Calculations on three-coordinated O vacancy next to the Sr dopant in HfO2 (Δμ(O) = −3.9 eV) with VASP (PBEsol, Makov-Payne) yield a first-electron optical trap depth of 1.95 eV, a correlation energy (U) of 0.812 eV and an E_bind of 1.79 eV.